Computed values

LAK on r2SCAN geometries predicts that a Ga atom (neighbours O at 1.80, 1.89 and 1.99 Å; H at 1.59 Å; nearest metal Zn at 3.20 Å; 1.59 Å from the defect) at an O vacancy holding one H (charge -1; as H on metal; the missing O was bonded to 2 In, 1 Ga and 1 Zn; nearest metals Ga at 1.7 Å, Zn at 2.6 Å, In at 2.6 Å, In at 3.0 Å and Zn at 3.4 Å) in amorphous InGaZnO4 of low density (4.75 g/cm³) (remark: such values missed their lab check; a learned potential made the glass; it may ionize in a larger cell; metals trap two of the electrons, and in HSE06 such forms are almost never as stable as charge +1; includes a lasting rearrangement of the glass) has a ⁷¹Ga C_Q of 23.0 MHz and an asymmetry parameter η of the electric field gradient tensor of 0.67. r2SCAN+rVV10 predicts that CCl4 adsorbed on α-cristobalite SiO2(101) with 4.9 single silanols per nm² (coverage 0.61 per nm², intact) has a q_ads (Bader, net) of 0.01 e and a shift in the local vacuum level above the surface upon adsorption of -0.17 eV.